Simulation summary

According to binary-encounter-Bethe (BEB) theory on G0W0 levels//ωB97X-D3(BJ), gaseous SiHMeCl2 (name: dichloro(methyl)silane) (remark: this method missed its lab check) has a maximum total electron-impact ionization cross section of 13.2 Å².
At the binary-encounter-Bethe (BEB) theory on G0W0 levels//ωB97X-D3(BJ) level, gaseous GaCl3(CO) (name: carbonyltrichlorogallium) (remark: this method missed its lab check) shows a maximum total electron-impact ionization cross section of 15.1 Å².
At the binary-encounter-Bethe (BEB) theory on G0W0 levels//ωB97X-D3(BJ) level, gaseous TiCl3(NMe2) (name: trichloro(dimethylamido)titanium) (remark: not checked against measurements) shows a maximum total electron-impact ionization cross section of 21.9 Å² and an energy of the electron-impact ionisation cross-section maximum of 72 eV.
According to binary-encounter-Bethe (BEB) theory on G0W0 levels//ωB97X-D3(BJ), gaseous HfCl(OH)2 (name: chlorodihydroxohafnium) (remark: not checked against measurements) has a maximum total electron-impact ionization cross section of 12.4 Å² and an energy of the electron-impact ionisation cross-section maximum of 74 eV.
According to binary-encounter-Bethe (BEB) theory on Hartree-Fock orbitals with an ωB97M-V threshold, gaseous B(GeH3)Cl2 (name: dichloro(germyl)borane) (remark: this method missed its lab check) has a maximum total electron-impact ionization cross section of 12.1 Å².
At the binary-encounter-Bethe (BEB) theory on G0W0 levels//ωB97X-D3(BJ) level, gaseous SiH2FI (name: fluoroiodosilane) (remark: this method missed its lab check) shows a maximum total electron-impact ionization cross section of 9.76 Å².
According to binary-encounter-Bethe (BEB) theory on Hartree-Fock orbitals with an ωB97M-V threshold, gaseous VEt3(OH) (name: triethyl(hydroxo)vanadium) (remark: not checked against measurements) has a maximum total electron-impact ionization cross section of 22.0 Å² and an energy of the electron-impact ionisation cross-section maximum of 78 eV.
At the binary-encounter-Bethe (BEB) theory on Hartree-Fock orbitals with an ωB97M-V threshold level, gaseous Se(NMe2) (name: (dimethylamido)selenium) (remark: this method missed its lab check) shows a maximum total electron-impact ionization cross section of 11.9 Å².
At the binary-encounter-Bethe (BEB) theory on Hartree-Fock orbitals with an ωB97M-V threshold level, gaseous SOBr (name: bromooxosulfur) (remark: this method missed its lab check) shows a maximum total electron-impact ionization cross section of 7.87 Å².
At the binary-encounter-Bethe (BEB) theory on G0W0 levels//ωB97X-D3(BJ) level, gaseous Rh(C2H4) (name: (ethylene)rhodium) (remark: not checked against measurements) shows a maximum total electron-impact ionization cross section of 15.0 Å² and an energy of the electron-impact ionisation cross-section maximum of 68 eV.
According to binary-encounter-Bethe (BEB) theory on G0W0 levels//ωB97X-D3(BJ), gaseous TiF4 (name: titanium tetrafluoride) (remark: not checked against measurements) has a maximum total electron-impact ionization cross section of 7.68 Å² and an energy of the electron-impact ionisation cross-section maximum of 119 eV.
At the binary-encounter-Bethe (BEB) theory on Hartree-Fock orbitals with an ωB97M-V threshold level, gaseous AsH2(NEt2) (name: (diethylamino)arsine) (remark: this method missed its lab check) shows a maximum total electron-impact ionization cross section of 17.5 Å².
At the binary-encounter-Bethe (BEB) theory on G0W0 levels//ωB97X-D3(BJ) level, gaseous GaCl2(OH) (name: dichloro(hydroxo)gallium) (remark: this method missed its lab check) shows a maximum total electron-impact ionization cross section of 10.8 Å².
At the binary-encounter-Bethe (BEB) theory on G0W0 levels//ωB97X-D3(BJ) level, gaseous TaCl4(SMe) (name: tetrachloro(methanethiolato)tantalum) (remark: not checked against measurements) shows a maximum total electron-impact ionization cross section of 25.1 Å² and an energy of the electron-impact ionisation cross-section maximum of 68 eV.
According to binary-encounter-Bethe (BEB) theory on G0W0 levels//ωB97X-D3(BJ), gaseous Sc(tBu)Cl2 (name: (tert-butyl)dichloroscandium) (remark: not checked against measurements) has a maximum total electron-impact ionization cross section of 22.4 Å² and an energy of the electron-impact ionisation cross-section maximum of 70 eV.
According to binary-encounter-Bethe (BEB) theory on G0W0 levels//ωB97X-D3(BJ), gaseous Pt(OH)(hfac) (name: (hexafluoroacetylacetonato)(hydroxo)platinum) (remark: not checked against measurements) has a maximum total electron-impact ionization cross section of 26.5 Å² and an energy of the electron-impact ionisation cross-section maximum of 99 eV.
At the binary-encounter-Bethe (BEB) theory on G0W0 levels//ωB97X-D3(BJ) level, gaseous In(OEt) (name: ethoxoindium) (remark: this method missed its lab check) shows a maximum total electron-impact ionization cross section of 12.5 Å².
According to binary-encounter-Bethe (BEB) theory on G0W0 levels//ωB97X-D3(BJ), gaseous InMe(nBu) (name: butyl(methyl)indium) (remark: this method missed its lab check) has a maximum total electron-impact ionization cross section of 20.4 Å².
At the binary-encounter-Bethe (BEB) theory on G0W0 levels//ωB97X-D3(BJ) level, gaseous SiF2ClBr (name: bromochlorodifluorosilane) (remark: this method missed its lab check) shows a maximum total electron-impact ionization cross section of 11.2 Å².
According to binary-encounter-Bethe (BEB) theory on G0W0 levels//ωB97X-D3(BJ), gaseous FeCl(CO)4 (name: tetracarbonylchloroiron) (remark: not checked against measurements) has a maximum total electron-impact ionization cross section of 18.7 Å² and an energy of the electron-impact ionisation cross-section maximum of 94 eV.
At the binary-encounter-Bethe (BEB) theory on Hartree-Fock orbitals with an ωB97M-V threshold level, gaseous SnHI3 (name: hydridotriiodotin) (remark: this method missed its lab check) shows a maximum total electron-impact ionization cross section of 19.3 Å².
At the binary-encounter-Bethe (BEB) theory on G0W0 levels//ωB97X-D3(BJ) level, gaseous CdF (name: cadmium monofluoride) (remark: this method missed its lab check) shows a maximum total electron-impact ionization cross section of 6.07 Å².
According to binary-encounter-Bethe (BEB) theory on G0W0 levels//ωB97X-D3(BJ), gaseous Cu(OH)(Me-amd) (name: (N,N'-dimethylacetamidinato)(hydroxo)copper) (remark: not checked against measurements) has a maximum total electron-impact ionization cross section of 20.3 Å² and an energy of the electron-impact ionisation cross-section maximum of 88 eV.
At the binary-encounter-Bethe (BEB) theory on G0W0 levels//ωB97X-D3(BJ) level, gaseous Rh(hfac)(CO)2 (name: dicarbonyl(hexafluoroacetylacetonato)rhodium) (remark: not checked against measurements) shows a maximum total electron-impact ionization cross section of 29.5 Å² and an energy of the electron-impact ionisation cross-section maximum of 100 eV.
At the binary-encounter-Bethe (BEB) theory on G0W0 levels//ωB97X-D3(BJ) level, gaseous Se2 (name: diselenium) (remark: this method missed its lab check) shows a maximum total electron-impact ionization cross section of 8.97 Å².
At the binary-encounter-Bethe (BEB) theory on G0W0 levels//ωB97X-D3(BJ) level, gaseous Zr(MeCp) (name: (methylcyclopentadienyl)zirconium) (remark: not checked against measurements; a ground state's spin is unsure) shows a maximum total electron-impact ionization cross section of 23.5 Å² and an energy of the electron-impact ionisation cross-section maximum of 62 eV.
At the binary-encounter-Bethe (BEB) theory on G0W0 levels//ωB97X-D3(BJ) level, gaseous Si(nBu)Cl2 (name: butyldichlorosilicon) (remark: this method missed its lab check) shows a maximum total electron-impact ionization cross section of 21.7 Å².
According to binary-encounter-Bethe (BEB) theory on G0W0 levels//ωB97X-D3(BJ), gaseous TiCl4(py) (name: tetrachloro(pyridine)titanium) (remark: not checked against measurements) has a maximum total electron-impact ionization cross section of 30.5 Å² and an energy of the electron-impact ionisation cross-section maximum of 72 eV.
According to binary-encounter-Bethe (BEB) theory on G0W0 levels//ωB97X-D3(BJ), gaseous TiCl2Br2 (name: dibromodichlorotitanium) (remark: not checked against measurements) has a maximum total electron-impact ionization cross section of 18.2 Å² and an energy of the electron-impact ionisation cross-section maximum of 66 eV.
At the binary-encounter-Bethe (BEB) theory on G0W0 levels//ωB97X-D3(BJ) level, gaseous SbCl4 (name: antimony tetrachloride) (remark: this method missed its lab check) shows a maximum total electron-impact ionization cross section of 17.7 Å².
At the binary-encounter-Bethe (BEB) theory on G0W0 levels//ωB97X-D3(BJ) level, gaseous Sc(SiH3)Cl2 (name: dichloro(silyl)scandium) (remark: not checked against measurements) shows a maximum total electron-impact ionization cross section of 15.4 Å² and an energy of the electron-impact ionisation cross-section maximum of 64 eV.
According to binary-encounter-Bethe (BEB) theory on Hartree-Fock orbitals with an ωB97M-V threshold, gaseous YH(NMe2)2 (name: bis(dimethylamido)hydridoyttrium) (remark: not checked against measurements) has a maximum total electron-impact ionization cross section of 20.8 Å² and an energy of the electron-impact ionisation cross-section maximum of 73 eV.